{"compound": "MgO8SiV2", "space_group": "Amm2, #38", "method": "DFT (PBEsol)", "remark": "doubtful", "CBM effective mass [m_e]": 1.96}
{"compound": "AlBN2", "space_group": "Amm2, #38", "method": "rev-vdW-DF2", "CBM effective mass [m_e]": 0.49}
{"compound": "SnPS3", "space_group": "Pc", "method": "rVV10", "CBM effective mass [m_e]": 0.50}
{"compound": "CaF4Pd", "space_group": "I4/mcm, #140", "method": "DFT (PBE)", "CBM effective mass [m_e]": 1.65}
{"compound": "Cl8TiZr", "space_group": "P2, #3", "system": "+1% biaxial strain in the (001) plane", "method": "DFT-LDA", "remark": "doubtful", "CBM effective mass [m_e]": 5.31}
{"compound": "Ca2O6TiZr", "space_group": "P4mm, #99", "method": "DFT (PBEsol)", "CBM effective mass [m_e]": 0.76}
{"compound": "W2MoO9", "space_group": "Cmmm", "system": "+1.2% biaxial strain in the (001) plane", "method": "DFT (PBE)", "remark": "doubtful: the gap is so narrow that the bands may be inverted", "CBM effective mass [m_e]": 0.24}
{"compound": "HfZr2TiO8", "space_group": "C222", "system": "-1% biaxial strain in the (001) plane", "method": "DFT-LDA", "CBM effective mass [m_e]": 0.75}